First-principles data

We ran PBE+D3(BJ) on YLuCl₆ [C2, #5] (+1% strain along [100], no Poisson relaxation) (remark: without LO-TO splitting) and found that its highest zone-center phonon frequency is 261 cm⁻¹.
When SnZnO₂ [P4mm, #99] is calculated with SevenNet-0+D3(BJ) (machine-learned potential) (remark: doubtful: it relaxed to a cell whose proportions differ from the given one's by over 8%; without LO-TO splitting), the highest zone-center phonon frequency is 472 cm⁻¹.